Computed values

Q: What does DFT (LDA) give for a neutral Ar interstitial in Ca6AuAg in I4/mmm (32-atom cell)?
A: The D(E) averaged from about 0.4 eV below to about 0.4 eV above E_F is 0.910 states/eV per atom.

Q: What does DFT (LDA) give for Ru₃Cu₈ in C2/m, #12?
A: The D(E) averaged from about 0.4 eV below to about 0.4 eV above E_F is 0.990 states/eV per atom.